Calculated properties

* CsCl-type nickel beryllide, partner: Al(111): r²SCAN+rVV10 interfacial adhesion work W_adh with Al(111) at the r²SCAN+rVV10 level 4.21 J/m^2
* orthorhombic TaNiB [Pnma, orthorhombic], partner: Al(111): r²SCAN+rVV10 interfacial adhesion work W_adh with Al(111) at the r²SCAN+rVV10 level 4.01 J/m^2, adhesion-to-cohesion ratio for contact with aluminum (111) at the r²SCAN-rVV10 level 1.83, excess energy per unit area of the interface with aluminum (111) at the r²SCAN+rVV10 level 0.92 J/m^2
* epsilon-NiIn [P6/mmm, hexagonal], partner: Al(111): r²SCAN+rVV10 interfacial adhesion work W_adh with Al(111) at the r²SCAN+rVV10 level 3.37 J/m^2